Q: What does HSE give for C₂MoTa in P6̄m2?
A: The bulk modulus is 349 GPa.

Q: What does PET-OMAD-S (machine-learned potential) give for La2RhPt3Si4 in P-4m2?
A: The bulk modulus is 145 GPa.

Task: estimate the PET-OMat-S (machine-learned potential) result for MnNb₅Rh₄ in P4/mmm (remark: doubtful: the cell is unstable against strain in DFT).
Answer: bulk modulus 209 GPa

Task: estimate the MACE-MPA-0 (machine-learned potential) result for AlGaSe₄Zn in I4̄.
Answer: bulk modulus 42 GPa